Computed values

| Crystal | Symmetry | Method | Refractive index at long wavelengths | Electronic permittivity | Refractive index at 589 nm | Birefringence at long wavelengths | Birefringence at 589 nm | Onset of direct absorption at 1 per μm [eV] |
|---|---|---|---|---|---|---|---|---|
| orthorhombic K$_{2}$Li$_{4}$BiSb | Pmm2, #25 | r2SCAN+rVV10 shifted to the HSE06 gap | 2.61 | 6.82 | 3.21 | 0.015 | 0.427 | 1.71 |